First-principles data

CoFe₂ (I4/mmm), (116) surface plane; r²SCAN; work function: 4.13 eV